Relaxed structures from a DFT study of atomic Cl adsorbed on Si-terminated PtSi(011) (axes b < a < c) precovered with 7.6 Pt per nm²

They can include metastable forms and reference structures, such as a clean host or a free molecule. Learned potentials proposed many of the starting structures, and made any amorphous part.

A slab (Pt60Si48), relaxed in rev-vdW-DF2 with the first 48 atoms held:
108
Lattice="13.2958 0 0 -5.9615 11.8844 0 0 0 25" pbc="T T F"
Si 6.135 1.099 6
Si 12.101 1.52 6
Si 1.321 4.07 6
Si 7.286 4.491 6
Si -3.494 7.041 6
Si 2.472 7.462 6
Si 4.988 10.012 6
Si -2.342 10.433 6
Pt 3.877 0.831 6.859
Pt 8.06 2.352 6.859
Pt -0.938 3.802 6.859
Pt 3.245 5.323 6.859
Pt 7.544 6.773 6.859
Pt -1.569 8.294 6.859
Pt 2.729 9.744 6.859
Pt 6.912 11.265 6.859
Pt 10.164 0.376 7.21
Pt 1.167 1.826 7.21
Pt 5.35 3.347 7.21
Pt 9.648 4.797 7.21
Pt 0.535 6.318 7.21
Pt 4.834 7.768 7.21
Pt -4.279 9.289 7.21
Pt 0.019 10.739 7.21
Si 7.906 0.108 8.069
Si 10.422 2.658 8.069
Si 3.091 3.079 8.069
Si 5.607 5.629 8.069
Si -1.723 6.051 8.069
Si 0.793 8.601 8.069
Si 6.758 9.022 8.069
Si -4.021 11.572 8.069
Si 4.608 0.151 9.099
Si 7.124 2.701 9.099
Si -0.206 3.122 9.099
Si 2.31 5.672 9.099
Si 8.275 6.093 9.099
Si -2.505 8.643 9.099
Si 3.461 9.065 9.099
Si 5.977 11.615 9.099
Pt 0.567 0.984 9.958
Pt 4.866 2.433 9.958
Pt 9.049 3.955 9.958
Pt 0.051 5.405 9.958
Pt 4.234 6.926 9.958
Pt 8.533 8.376 9.958
Pt -0.58 9.897 9.958
Pt 3.719 11.347 9.958
Pt 11.145 1.952 10.178
Pt 2.136 3.409 10.177
Pt 1.516 7.894 10.178
Pt 5.803 9.351 10.177
Pt 6.937 0.475 10.279
Pt 6.369 4.928 10.279
Pt -2.692 6.417 10.279
Pt -3.26 10.87 10.279
Si 2.923 1.266 11.143
Si 8.876 1.695 11.143
Si -1.953 4.262 11.065
Si 4.112 4.622 11.064
Si 6.59 7.208 11.143
Si -0.753 7.637 11.143
Si 1.714 10.205 11.065
Si 7.779 10.564 11.064
Si -0.354 1.23 12.312
Si 0.685 4.693 12.312
Si 3.313 7.173 12.312
Si 4.353 10.635 12.312
Si 5.54 1.652 12.373
Si 8.048 4.207 12.373
Si 9.207 7.595 12.373
Si -1.581 10.15 12.373
Pt 10.573 1.072 12.758
Pt 1.604 2.503 12.758
Pt 0.944 7.014 12.758
Pt 5.271 8.446 12.758
Pt -1.218 3.419 13.086
Pt 3.029 4.9 13.086
Pt 2.449 9.362 13.086
Pt 6.696 10.842 13.086
Pt 5.732 3.953 13.161
Pt 10.019 5.411 13.161
Pt -3.897 9.896 13.161
Pt 0.39 11.353 13.161
Pt 3.585 0.453 13.301
Pt 7.853 1.922 13.301
Pt 7.252 6.396 13.301
Pt -1.776 7.865 13.301
Si 3.813 2.777 14.223
Si 9.828 3.169 14.223
Si 7.48 8.72 14.223
Si 0.199 9.111 14.223
Si -1.413 5.665 14.802
Si 5.124 5.734 14.802
Si 2.254 11.608 14.802
Si -4.505 11.676 14.802
Pt -0.573 1.175 14.889
Pt 0.734 4.474 14.892
Pt 3.094 7.117 14.889
Pt 4.401 10.416 14.892
Pt 9.97 1.176 15.459
Pt 1.966 2.012 15.458
Pt 0.341 7.118 15.459
Pt 5.632 7.954 15.458
Pt -1.744 3.513 15.814
Pt 3.35 4.473 15.814
Pt 1.923 9.456 15.814
Pt 7.017 10.415 15.814

A slab (Pt60Si48), relaxed in rev-vdW-DF2 with the first 48 atoms held:
108
Lattice="13.2958 0 0 -5.9615 11.8844 0 0 0 25" pbc="T T F"
Si 6.135 1.099 6
Si 12.101 1.52 6
Si 1.321 4.07 6
Si 7.286 4.491 6
Si -3.494 7.041 6
Si 2.472 7.462 6
Si 4.988 10.012 6
Si -2.342 10.433 6
Pt 3.877 0.831 6.859
Pt 8.06 2.352 6.859
Pt -0.938 3.802 6.859
Pt 3.245 5.323 6.859
Pt 7.544 6.773 6.859
Pt -1.569 8.294 6.859
Pt 2.729 9.744 6.859
Pt 6.912 11.265 6.859
Pt 10.164 0.376 7.21
Pt 1.167 1.826 7.21
Pt 5.35 3.347 7.21
Pt 9.648 4.797 7.21
Pt 0.535 6.318 7.21
Pt 4.834 7.768 7.21
Pt -4.279 9.289 7.21
Pt 0.019 10.739 7.21
Si 7.906 0.108 8.069
Si 10.422 2.658 8.069
Si 3.091 3.079 8.069
Si 5.607 5.629 8.069
Si -1.723 6.051 8.069
Si 0.793 8.601 8.069
Si 6.758 9.022 8.069
Si -4.021 11.572 8.069
Si 4.608 0.151 9.099
Si 7.124 2.701 9.099
Si -0.206 3.122 9.099
Si 2.31 5.672 9.099
Si 8.275 6.093 9.099
Si -2.505 8.643 9.099
Si 3.461 9.065 9.099
Si 5.977 11.615 9.099
Pt 0.567 0.984 9.958
Pt 4.866 2.433 9.958
Pt 9.049 3.955 9.958
Pt 0.051 5.405 9.958
Pt 4.234 6.926 9.958
Pt 8.533 8.376 9.958
Pt -0.58 9.897 9.958
Pt 3.719 11.347 9.958
Pt 11.144 1.96 10.19
Pt 2.152 3.439 10.228
Pt 1.522 7.91 10.19
Pt 5.798 9.359 10.188
Pt 6.954 0.469 10.31
Pt 6.348 4.919 10.284
Pt -2.673 6.413 10.275
Pt -3.254 10.884 10.265
Si -1.942 4.256 11.091
Si 6.567 7.202 11.1
Si -0.744 7.664 11.122
Si 7.77 10.594 11.054
Si 2.905 1.278 11.156
Si 8.894 1.683 11.179
Si 4.13 4.593 11.17
Si 1.695 10.194 11.165
Si 4.34 10.604 12.24
Si 5.599 1.613 12.323
Si 0.756 4.737 12.298
Si 3.242 7.149 12.266
Si 9.129 7.563 12.316
Si -0.307 1.25 12.393
Si 8.015 4.167 12.353
Si -1.499 10.062 12.436
Pt 10.584 1.043 12.82
Pt 1.631 2.573 12.839
Pt 0.907 7.055 12.762
Pt 5.269 8.392 12.784
Pt -4.034 9.891 12.967
Pt -1.126 3.429 13.095
Pt 9.965 5.34 13.108
Pt 6.648 10.881 13.065
Pt 0.497 11.344 13.123
Pt 3.645 0.386 13.225
Pt 5.732 3.859 13.156
Pt -1.93 7.755 13.172
Pt 2.541 9.359 13.154
Pt 3.163 4.886 13.331
Pt 7.217 6.384 13.279
Pt 7.908 1.934 13.366
Si 3.785 2.667 14.203
Si 9.909 3.196 14.225
Si 7.317 8.741 14.262
Si 4.994 6.277 14.375
Pt 0.725 5.083 14.757
Si -1.479 5.952 14.822
Pt 4.458 10.842 14.784
Pt 12.646 1.214 14.976
Pt 2.788 7.055 15.03
Pt -2.058 9.85 14.973
Si 2.33 11.878 14.967
Si 0.213 10.168 15.223
Pt 1.949 1.56 15.29
Pt 0.048 7.809 15.29
Si -4.018 11.149 15.259
Pt 5.183 8.356 15.553
Pt 10.022 1.49 15.743
Pt -1.618 3.779 15.761
Pt 7.114 10.485 15.817
Pt 2.301 9.573 15.91

A slab (Pt60Si48), relaxed in rev-vdW-DF2 with the first 48 atoms held:
108
Lattice="13.2958 0 0 -5.9615 11.8844 0 0 0 25" pbc="T T F"
Si 6.135 1.099 6
Si 12.101 1.52 6
Si 1.321 4.07 6
Si 7.286 4.491 6
Si -3.494 7.041 6
Si 2.472 7.462 6
Si 4.988 10.012 6
Si -2.342 10.433 6
Pt 3.877 0.831 6.859
Pt 8.06 2.352 6.859
Pt -0.938 3.802 6.859
Pt 3.245 5.323 6.859
Pt 7.544 6.773 6.859
Pt -1.569 8.294 6.859
Pt 2.729 9.744 6.859
Pt 6.912 11.265 6.859
Pt 10.164 0.376 7.21
Pt 1.167 1.826 7.21
Pt 5.35 3.347 7.21
Pt 9.648 4.797 7.21
Pt 0.535 6.318 7.21
Pt 4.834 7.768 7.21
Pt -4.279 9.289 7.21
Pt 0.019 10.739 7.21
Si 7.906 0.108 8.069
Si 10.422 2.658 8.069
Si 3.091 3.079 8.069
Si 5.607 5.629 8.069
Si -1.723 6.051 8.069
Si 0.793 8.601 8.069
Si 6.758 9.022 8.069
Si -4.021 11.572 8.069
Si 4.608 0.151 9.099
Si 7.124 2.701 9.099
Si -0.206 3.122 9.099
Si 2.31 5.672 9.099
Si 8.275 6.093 9.099
Si -2.505 8.643 9.099
Si 3.461 9.065 9.099
Si 5.977 11.615 9.099
Pt 0.567 0.984 9.958
Pt 4.866 2.433 9.958
Pt 9.049 3.955 9.958
Pt 0.051 5.405 9.958
Pt 4.234 6.926 9.958
Pt 8.533 8.376 9.958
Pt -0.58 9.897 9.958
Pt 3.719 11.347 9.958
Pt 11.132 1.956 10.219
Pt 2.135 3.41 10.193
Pt 1.515 7.904 10.199
Pt 5.801 9.354 10.171
Pt 6.957 0.488 10.316
Pt 6.37 4.917 10.27
Pt -2.677 6.423 10.272
Pt -3.252 10.898 10.267
Si 7.751 10.591 11.045
Si -1.949 4.267 11.07
Si 4.125 4.608 11.063
Si 6.605 7.18 11.14
Si 1.689 10.202 11.127
Si 2.929 1.282 11.155
Si 8.909 1.671 11.226
Si -0.762 7.665 11.17
Si 0.749 4.717 12.346
Si 3.215 7.205 12.286
Si 9.184 7.49 12.31
Si -1.586 10.103 12.322
Si 4.318 10.576 12.253
Si -0.301 1.16 12.367
Si 5.575 1.693 12.354
Si 8.061 4.18 12.409
Pt 5.219 8.381 12.685
Pt 1.64 2.482 12.83
Pt 0.89 7.059 12.798
Pt -4.001 9.812 12.831
Pt 10.573 0.994 12.952
Pt -1.118 3.341 13.011
Pt 3.143 4.915 13.111
Pt 10.073 5.317 13.103
Pt 6.648 10.794 13.099
Pt 0.323 11.374 13.109
Pt 5.776 3.914 13.213
Pt 2.428 9.456 13.195
Pt 3.658 0.506 13.265
Pt 7.255 6.4 13.338
Pt -1.921 7.861 13.254
Pt 7.928 1.919 13.43
Si 7.567 8.737 14.228
Si 9.998 3.109 14.284
Si 3.646 2.735 14.365
Si 2.353 11.705 14.593
Si 5.067 5.908 14.68
Pt 0.824 5.128 14.84
Si -1.428 5.925 14.815
Pt 4.482 10.707 14.825
Pt -0.572 1.138 14.874
Pt 2.935 7.214 14.903
Si -0.496 10.084 15.085
Pt -0.007 7.81 15.301
Pt 5.553 8.143 15.35
Pt -2.878 10.444 15.26
Pt 1.593 2.563 15.66
Pt -1.464 3.719 15.668
Si 1.59 0.266 15.82
Pt 3.432 4.592 15.841
Pt 1.819 9.77 15.806
Pt 7.251 10.473 15.775

A slab (ClPt60Si48), relaxed in rev-vdW-DF2 with the first 48 atoms held:
109
Lattice="13.2958 0 0 -5.9615 11.8844 0 0 0 25" pbc="T T F"
Si 6.135 1.099 6
Si 12.101 1.52 6
Si 1.321 4.07 6
Si 7.286 4.491 6
Si -3.494 7.041 6
Si 2.472 7.462 6
Si 4.988 10.012 6
Si -2.342 10.433 6
Pt 3.877 0.831 6.859
Pt 8.06 2.352 6.859
Pt -0.938 3.802 6.859
Pt 3.245 5.323 6.859
Pt 7.544 6.773 6.859
Pt -1.569 8.294 6.859
Pt 2.729 9.744 6.859
Pt 6.912 11.265 6.859
Pt 10.164 0.376 7.21
Pt 1.167 1.826 7.21
Pt 5.35 3.347 7.21
Pt 9.648 4.797 7.21
Pt 0.535 6.318 7.21
Pt 4.834 7.768 7.21
Pt -4.279 9.289 7.21
Pt 0.019 10.739 7.21
Si 7.906 0.108 8.069
Si 10.422 2.658 8.069
Si 3.091 3.079 8.069
Si 5.607 5.629 8.069
Si -1.723 6.051 8.069
Si 0.793 8.601 8.069
Si 6.758 9.022 8.069
Si -4.021 11.572 8.069
Si 4.608 0.151 9.099
Si 7.124 2.701 9.099
Si -0.206 3.122 9.099
Si 2.31 5.672 9.099
Si 8.275 6.093 9.099
Si -2.505 8.643 9.099
Si 3.461 9.065 9.099
Si 5.977 11.615 9.099
Pt 0.567 0.984 9.958
Pt 4.866 2.433 9.958
Pt 9.049 3.955 9.958
Pt 0.051 5.405 9.958
Pt 4.234 6.926 9.958
Pt 8.533 8.376 9.958
Pt -0.58 9.897 9.958
Pt 3.719 11.347 9.958
Pt 11.138 1.955 10.194
Pt 2.151 3.428 10.23
Pt 1.512 7.91 10.225
Pt 5.796 9.358 10.186
Pt 6.953 0.479 10.305
Pt 6.351 4.918 10.284
Pt -2.672 6.416 10.27
Pt -3.249 10.888 10.268
Si 7.77 10.591 11.047
Si -1.943 4.256 11.075
Si 4.124 4.606 11.142
Si 6.569 7.202 11.099
Si -0.741 7.656 11.137
Si 2.915 1.274 11.159
Si 8.889 1.69 11.193
Si 1.687 10.209 11.157
Si 4.319 10.578 12.245
Si 5.61 1.642 12.323
Si 0.733 4.688 12.301
Si 3.223 7.172 12.251
Si 9.143 7.574 12.312
Si -0.326 1.239 12.359
Si 8.032 4.178 12.352
Si -1.499 10.094 12.443
Pt 10.574 1.005 12.817
Pt 1.62 2.548 12.849
Pt 0.887 6.96 12.814
Pt 5.268 8.378 12.78
Pt -4.021 9.898 12.951
Pt -1.153 3.412 13.078
Pt 9.987 5.362 13.081
Pt 2.494 9.337 13.141
Pt 6.643 10.859 13.055
Pt 0.486 11.383 13.111
Pt 5.744 3.908 13.164
Pt -1.92 7.795 13.18
Pt 3.609 0.412 13.273
Pt 3.132 4.911 13.276
Pt 7.242 6.393 13.272
Pt 7.92 1.959 13.394
Si 3.831 2.701 14.137
Si 9.91 3.251 14.253
Si 5.007 6.271 14.344
Si 7.361 8.752 14.256
Si -1.448 5.977 14.784
Pt 4.458 10.757 14.772
Pt -0.519 1.235 14.888
Pt 0.796 5.188 14.919
Si 8.328 0.007 14.959
Pt 2.854 7.136 15.021
Pt -2.119 9.863 15.024
Si 0.146 10.235 15.196
Si -4.021 11.261 15.232
Pt 0.033 7.89 15.292
Pt 2.11 1.674 15.4
Pt 10.147 1.45 15.647
Pt 5.32 8.323 15.562
Pt -1.587 3.807 15.733
Pt 7.134 10.531 15.79
Pt 2.228 9.635 15.899
Cl 1.66 3.703 16.704

A slab (ClPt60Si48), relaxed in rev-vdW-DF2 with the first 48 atoms held:
109
Lattice="13.2958 0 0 -5.9615 11.8844 0 0 0 25" pbc="T T F"
Si 6.135 1.099 6
Si 12.101 1.52 6
Si 1.321 4.07 6
Si 7.286 4.491 6
Si -3.494 7.041 6
Si 2.472 7.462 6
Si 4.988 10.012 6
Si -2.342 10.433 6
Pt 3.877 0.831 6.859
Pt 8.06 2.352 6.859
Pt -0.938 3.802 6.859
Pt 3.245 5.323 6.859
Pt 7.544 6.773 6.859
Pt -1.569 8.294 6.859
Pt 2.729 9.744 6.859
Pt 6.912 11.265 6.859
Pt 10.164 0.376 7.21
Pt 1.167 1.826 7.21
Pt 5.35 3.347 7.21
Pt 9.648 4.797 7.21
Pt 0.535 6.318 7.21
Pt 4.834 7.768 7.21
Pt -4.279 9.289 7.21
Pt 0.019 10.739 7.21
Si 7.906 0.108 8.069
Si 10.422 2.658 8.069
Si 3.091 3.079 8.069
Si 5.607 5.629 8.069
Si -1.723 6.051 8.069
Si 0.793 8.601 8.069
Si 6.758 9.022 8.069
Si -4.021 11.572 8.069
Si 4.608 0.151 9.099
Si 7.124 2.701 9.099
Si -0.206 3.122 9.099
Si 2.31 5.672 9.099
Si 8.275 6.093 9.099
Si -2.505 8.643 9.099
Si 3.461 9.065 9.099
Si 5.977 11.615 9.099
Pt 0.567 0.984 9.958
Pt 4.866 2.433 9.958
Pt 9.049 3.955 9.958
Pt 0.051 5.405 9.958
Pt 4.234 6.926 9.958
Pt 8.533 8.376 9.958
Pt -0.58 9.897 9.958
Pt 3.719 11.347 9.958
Pt 11.147 1.966 10.197
Pt 2.169 3.465 10.225
Pt 6.334 4.935 10.245
Pt 1.526 7.913 10.182
Pt 5.799 9.37 10.196
Pt 6.953 0.464 10.273
Pt -2.675 6.404 10.264
Pt -3.253 10.879 10.28
Si 8.889 1.674 11.125
Si -1.933 4.258 11.138
Si 6.578 7.199 11.094
Si -0.753 7.65 11.126
Si 7.773 10.592 11.076
Si 2.963 1.268 11.151
Si 1.671 10.2 11.162
Si 4.138 4.568 11.274
Si -0.378 1.196 12.324
Si 8.072 4.192 12.312
Si 0.727 4.708 12.301
Si 9.193 7.62 12.308
Si -1.535 10.059 12.305
Si 4.321 10.572 12.256
Si 5.541 1.769 12.425
Si 3.224 7.032 12.372
Pt 1.55 2.484 12.731
Pt 5.201 8.338 12.744
Pt 10.55 1.021 12.802
Pt 0.9 7.051 12.752
Pt -3.953 9.927 12.967
Pt 5.84 4.066 13.056
Pt 9.986 5.367 13.103
Pt 6.622 10.841 13.087
Pt 0.363 11.392 13.075
Pt -1.146 3.364 13.154
Pt -1.89 7.77 13.215
Pt 2.471 9.434 13.186
Pt 3.701 0.511 13.314
Pt 7.864 1.92 13.254
Pt 7.294 6.5 13.291
Pt 3.171 4.676 13.494
Si 9.814 3.196 14.178
Si 7.316 8.767 14.256
Si 5.043 6.136 14.397
Si 3.028 2.451 14.637
Pt 0.654 5.058 14.709
Pt 1.359 0.693 14.785
Pt -1.575 10.092 14.831
Si 2.1 11.586 14.787
Si -1.533 5.94 14.897
Pt 2.814 7.009 14.933
Pt 4.43 10.824 14.87
Pt 12.126 1.164 15.17
Pt 0.045 7.727 15.33
Pt 5.219 8.287 15.486
Si -3.78 10.479 15.46
Pt 9.486 1.436 15.63
Pt -1.84 3.75 15.773
Pt 7.2 10.457 15.847
Pt 2.253 9.488 15.93
Si 0.028 9.78 16.476
Cl -0.391 10.29 18.434

A slab (ClPt60Si48), relaxed in rev-vdW-DF2 with the first 48 atoms held:
109
Lattice="13.2958 0 0 -5.9615 11.8844 0 0 0 25" pbc="T T F"
Si 6.135 1.099 6
Si 12.101 1.52 6
Si 1.321 4.07 6
Si 7.286 4.491 6
Si -3.494 7.041 6
Si 2.472 7.462 6
Si 4.988 10.012 6
Si -2.342 10.433 6
Pt 3.877 0.831 6.859
Pt 8.06 2.352 6.859
Pt -0.938 3.802 6.859
Pt 3.245 5.323 6.859
Pt 7.544 6.773 6.859
Pt -1.569 8.294 6.859
Pt 2.729 9.744 6.859
Pt 6.912 11.265 6.859
Pt 10.164 0.376 7.21
Pt 1.167 1.826 7.21
Pt 5.35 3.347 7.21
Pt 9.648 4.797 7.21
Pt 0.535 6.318 7.21
Pt 4.834 7.768 7.21
Pt -4.279 9.289 7.21
Pt 0.019 10.739 7.21
Si 7.906 0.108 8.069
Si 10.422 2.658 8.069
Si 3.091 3.079 8.069
Si 5.607 5.629 8.069
Si -1.723 6.051 8.069
Si 0.793 8.601 8.069
Si 6.758 9.022 8.069
Si -4.021 11.572 8.069
Si 4.608 0.151 9.099
Si 7.124 2.701 9.099
Si -0.206 3.122 9.099
Si 2.31 5.672 9.099
Si 8.275 6.093 9.099
Si -2.505 8.643 9.099
Si 3.461 9.065 9.099
Si 5.977 11.615 9.099
Pt 0.567 0.984 9.958
Pt 4.866 2.433 9.958
Pt 9.049 3.955 9.958
Pt 0.051 5.405 9.958
Pt 4.234 6.926 9.958
Pt 8.533 8.376 9.958
Pt -0.58 9.897 9.958
Pt 3.719 11.347 9.958
Pt 11.144 1.962 10.201
Pt 2.151 3.436 10.229
Pt 1.522 7.91 10.192
Pt 5.794 9.359 10.183
Pt 6.954 0.466 10.311
Pt 6.349 4.919 10.286
Pt -2.671 6.408 10.275
Pt -3.256 10.883 10.265
Si -1.936 4.259 11.11
Si 6.569 7.201 11.102
Si -0.749 7.666 11.124
Si 7.767 10.59 11.054
Si 2.907 1.275 11.152
Si 8.893 1.687 11.16
Si 4.128 4.595 11.172
Si 1.684 10.195 11.169
Si 4.325 10.601 12.238
Si 5.586 1.616 12.317
Si 0.763 4.729 12.284
Si 3.229 7.145 12.261
Si 9.119 7.556 12.319
Si -0.296 1.241 12.407
Si 8.004 4.177 12.35
Si -1.507 10.062 12.44
Pt 10.583 1.058 12.835
Pt 1.644 2.565 12.836
Pt 0.895 7.049 12.762
Pt 5.251 8.386 12.773
Pt -4.044 9.889 12.973
Pt -1.099 3.421 13.127
Pt 5.725 3.865 13.149
Pt 9.965 5.33 13.101
Pt 6.629 10.864 13.059
Pt 0.482 11.346 13.137
Pt 3.642 0.385 13.225
Pt -1.944 7.762 13.176
Pt 2.526 9.36 13.155
Pt 7.892 1.926 13.335
Pt 3.154 4.886 13.333
Pt 7.203 6.39 13.292
Si 9.94 3.128 14.138
Si 3.797 2.675 14.207
Si 7.298 8.743 14.271
Si 4.977 6.292 14.38
Pt 0.704 5.061 14.741
Si -1.472 5.991 14.821
Pt 4.436 10.889 14.782
Pt 12.674 1.214 14.937
Pt 2.765 7.039 15.038
Pt -2.08 9.858 14.986
Si 2.282 11.865 14.967
Si -4.037 11.176 15.238
Pt 1.966 1.589 15.3
Pt 0.059 7.827 15.284
Si 0.184 10.189 15.261
Pt 5.128 8.397 15.538
Pt 9.974 1.473 15.791
Pt -1.673 3.849 15.777
Pt 7.098 10.502 15.814
Pt 2.289 9.568 15.905
Cl 10.175 3.071 17.588

A slab (ClPt60Si48), relaxed in rev-vdW-DF2 with the first 48 atoms held:
109
Lattice="13.2958 0 0 -5.9615 11.8844 0 0 0 25" pbc="T T F"
Si 6.135 1.099 6
Si 12.101 1.52 6
Si 1.321 4.07 6
Si 7.286 4.491 6
Si -3.494 7.041 6
Si 2.472 7.462 6
Si 4.988 10.012 6
Si -2.342 10.433 6
Pt 3.877 0.831 6.859
Pt 8.06 2.352 6.859
Pt -0.938 3.802 6.859
Pt 3.245 5.323 6.859
Pt 7.544 6.773 6.859
Pt -1.569 8.294 6.859
Pt 2.729 9.744 6.859
Pt 6.912 11.265 6.859
Pt 10.164 0.376 7.21
Pt 1.167 1.826 7.21
Pt 5.35 3.347 7.21
Pt 9.648 4.797 7.21
Pt 0.535 6.318 7.21
Pt 4.834 7.768 7.21
Pt -4.279 9.289 7.21
Pt 0.019 10.739 7.21
Si 7.906 0.108 8.069
Si 10.422 2.658 8.069
Si 3.091 3.079 8.069
Si 5.607 5.629 8.069
Si -1.723 6.051 8.069
Si 0.793 8.601 8.069
Si 6.758 9.022 8.069
Si -4.021 11.572 8.069
Si 4.608 0.151 9.099
Si 7.124 2.701 9.099
Si -0.206 3.122 9.099
Si 2.31 5.672 9.099
Si 8.275 6.093 9.099
Si -2.505 8.643 9.099
Si 3.461 9.065 9.099
Si 5.977 11.615 9.099
Pt 0.567 0.984 9.958
Pt 4.866 2.433 9.958
Pt 9.049 3.955 9.958
Pt 0.051 5.405 9.958
Pt 4.234 6.926 9.958
Pt 8.533 8.376 9.958
Pt -0.58 9.897 9.958
Pt 3.719 11.347 9.958
Pt 11.147 1.951 10.197
Pt 1.509 7.924 10.199
Pt 5.794 9.355 10.184
Pt 6.963 0.465 10.331
Pt 2.155 3.436 10.271
Pt 6.353 4.922 10.272
Pt -2.674 6.414 10.294
Pt -3.252 10.919 10.264
Si 7.731 10.606 11.043
Si -1.935 4.258 11.088
Si 6.603 7.193 11.105
Si 2.908 1.3 11.174
Si 8.91 1.681 11.173
Si 4.137 4.598 11.191
Si -0.77 7.664 11.228
Si 1.669 10.205 11.203
Si 3.28 7.171 12.199
Si -0.309 1.226 12.317
Si 5.601 1.608 12.322
Si 0.781 4.677 12.285
Si 9.247 7.5 12.297
Si -1.549 10.135 12.297
Si 4.341 10.575 12.271
Si 8.083 4.192 12.361
Pt 0.946 6.973 12.746
Pt 10.574 1.012 12.834
Pt 5.337 8.367 12.779
Pt -4.024 9.808 12.767
Pt 1.644 2.536 12.924
Pt -1.129 3.398 13.082
Pt 5.751 3.889 13.125
Pt 2.56 9.273 13.131
Pt 6.64 10.859 13.093
Pt 10.064 5.357 13.167
Pt 0.375 11.343 13.209
Pt 3.645 0.469 13.252
Pt 7.894 1.951 13.341
Pt 7.316 6.38 13.27
Pt 3.215 5.001 13.372
Pt -1.9 7.951 13.376
Si 3.86 2.721 14.21
Si 9.972 3.133 14.3
Si 5.067 6.294 14.339
Si 7.526 8.784 14.268
Pt -0.351 1.27 14.846
Pt 0.825 5.007 14.783
Si -1.4 5.889 14.812
Pt 4.375 10.619 14.838
Si 8.439 0.201 14.923
Si -0.725 9.849 14.952
Pt 2.916 7.332 15.078
Pt -3.034 10.334 15.231
Pt 0.161 7.665 15.277
Pt 1.608 9.998 15.522
Pt 2.006 2.541 15.574
Pt 5.525 8.264 15.554
Pt 10.359 1.347 15.737
Pt -1.473 3.733 15.779
Pt 7.112 10.554 15.792
Si 1.578 0.206 15.951
Cl 2.162 1.332 17.786

A slab (Pt60Si48), relaxed in rev-vdW-DF2 with the first 48 atoms held:
108
Lattice="13.2958 0 0 -5.9615 11.8844 0 0 0 25" pbc="T T F"
Si 6.135 1.099 6
Si 12.101 1.52 6
Si 1.321 4.07 6
Si 7.286 4.491 6
Si -3.494 7.041 6
Si 2.472 7.462 6
Si 4.988 10.012 6
Si -2.342 10.433 6
Pt 3.877 0.831 6.859
Pt 8.06 2.352 6.859
Pt -0.938 3.802 6.859
Pt 3.245 5.323 6.859
Pt 7.544 6.773 6.859
Pt -1.569 8.294 6.859
Pt 2.729 9.744 6.859
Pt 6.912 11.265 6.859
Pt 10.164 0.376 7.21
Pt 1.167 1.826 7.21
Pt 5.35 3.347 7.21
Pt 9.648 4.797 7.21
Pt 0.535 6.318 7.21
Pt 4.834 7.768 7.21
Pt -4.279 9.289 7.21
Pt 0.019 10.739 7.21
Si 7.906 0.108 8.069
Si 10.422 2.658 8.069
Si 3.091 3.079 8.069
Si 5.607 5.629 8.069
Si -1.723 6.051 8.069
Si 0.793 8.601 8.069
Si 6.758 9.022 8.069
Si -4.021 11.572 8.069
Si 4.608 0.151 9.099
Si 7.124 2.701 9.099
Si -0.206 3.122 9.099
Si 2.31 5.672 9.099
Si 8.275 6.093 9.099
Si -2.505 8.643 9.099
Si 3.461 9.065 9.099
Si 5.977 11.615 9.099
Pt 0.567 0.984 9.958
Pt 4.866 2.433 9.958
Pt 9.049 3.955 9.958
Pt 0.051 5.405 9.958
Pt 4.234 6.926 9.958
Pt 8.533 8.376 9.958
Pt -0.58 9.897 9.958
Pt 3.719 11.347 9.958
Pt 11.146 1.967 10.198
Pt 2.171 3.469 10.221
Pt 6.335 4.933 10.244
Pt 1.522 7.911 10.182
Pt 5.799 9.371 10.195
Pt 6.95 0.458 10.281
Pt -2.673 6.404 10.265
Pt -3.255 10.873 10.278
Si 2.966 1.263 11.134
Si 8.887 1.673 11.123
Si -1.932 4.259 11.142
Si 6.58 7.198 11.091
Si -0.761 7.662 11.138
Si 7.768 10.591 11.072
Si 1.672 10.195 11.168
Si 4.143 4.565 11.275
Si -0.382 1.191 12.321
Si 8.069 4.195 12.314
Si 0.729 4.703 12.303
Si 9.193 7.61 12.31
Si -1.553 10.06 12.313
Si 4.304 10.574 12.256
Si 5.533 1.769 12.428
Si 3.219 7.029 12.37
Pt 1.55 2.472 12.708
Pt 0.895 7.043 12.749
Pt 5.195 8.335 12.736
Pt 10.547 1.025 12.806
Pt -3.978 9.919 12.959
Pt 5.835 4.063 13.063
Pt 9.993 5.361 13.095
Pt 6.603 10.84 13.076
Pt 0.349 11.393 13.088
Pt -1.137 3.358 13.156
Pt -1.896 7.775 13.239
Pt 2.467 9.432 13.195
Pt 3.678 0.526 13.308
Pt 7.86 1.919 13.25
Pt 7.291 6.496 13.287
Pt 3.158 4.674 13.49
Si 9.82 3.188 14.168
Si 7.288 8.768 14.254
Si 5.044 6.137 14.399
Si 2.99 2.457 14.639
Pt 0.651 5.051 14.714
Pt 1.317 0.699 14.769
Pt -1.614 10.132 14.817
Si 2.116 11.607 14.777
Si -1.51 5.984 14.913
Pt 2.818 7.006 14.925
Pt 4.42 10.861 14.879
Pt 12.096 1.192 15.195
Pt 0.092 7.784 15.302
Si -3.841 10.478 15.44
Pt 5.196 8.311 15.479
Pt 9.459 1.476 15.665
Pt -1.849 3.792 15.765
Pt 7.156 10.473 15.843
Pt 2.291 9.471 15.94
Si 0.086 9.888 16.352
